triclinic NiPtAl12 in P-1 | PET-OMat-S (machine-learned potential) (remark: without LO-TO splitting) | highest phonon wavenumber at q = 0 (without LO–TO splitting) 355 cm-1
trigonal ordered Cd0.5Hg0.5S0.25Te0.75 in P3m1, -0.5% biaxial strain in the (0001) plane | PBE0-1/3+SOC | calculated Eg^dir 1.034 eV | energy relative to the unstrained structure 0.400 meV per atom | half-trace of the in-plane stress tensor (compression negative) -0.399 GPa
rhombohedral W3VCrN5 in R3m, at 4.5 GPa | HSE12s (remark: not the ground state) | maximum site-projected spin moment 2.602 μ_B
MnAl in Pm-3m | DFT (LDA) | D(E) averaged from about 0.2 eV below to about 0.2 eV above EF 1.196 states/eV per atom | Fermi velocity averaged over the Fermi surface 2.334 10⁵ m/s | DOS spin polarization near EF -77.24 % | maximum site-projected spin moment 1.876 μ_B; vs experiment: MnAl (τ, P4/mmm): ordered moment 1.94 μB (for Mn)
rhombohedral KTlI2 in R-3m | DFT-HSE06 | mean atomic volume 45.5 A^3/atom
tetragonal ordered Ba0.5Sr0.5AuSF in P4mm | DFT-PBEsol | mean atomic volume 19.1 A^3/atom
triclinic HfZrPdS6 in P1, +2% biaxial strain in the (010) plane, other dimensions held | HSE06+D3 | mean NN distance 2.327 angstrom | shortest center-to-vertex distance in the Pd coordination polyhedron 2.332 angstrom | first-shell Pd bond distance (max.) 2.371 angstrom
monoclinic Ga4Al2N5P in Cm | DFT-r2SCAN | unit-cell parameter a 12.14 angstrom | lattice constant b 3.272 angstrom | c 7.770 angstrom | mass density 4.834 g cm⁻³ | mean NN distance 1.961 angstrom | angle between the a and c axes of the conventional cell 105.1 degrees
tetragonal MgLa2CoCu in P4/mmm | DFT-r2SCAN | mass density 5.426 g cm⁻³ | mean NN distance 2.724 angstrom | unit-cell parameter a 5.138 angstrom | c 4.923 angstrom | average nearest-neighbor distance at the 12-coordinate Cu site 3.583 angstrom
cubic Cr3Ir in Pm-3m | DFT-r2SCAN | mass density 11.83 g cm⁻³ | mean NN distance 2.585 angstrom | unit-cell parameter a 3.656 angstrom | average nearest-neighbor distance at the 12-coordinate Cr site 2.585 angstrom
Au2Pb5 in R-3m, at 1.5 GPa | HISS+SOC | D(E) averaged from about 0.2 eV below to about 0.2 eV above EF 0.358 states/eV per atom
BiOCl, sheet | DFT-r2SCAN | average in-plane Young's modulus of the sheet 93.76 N/m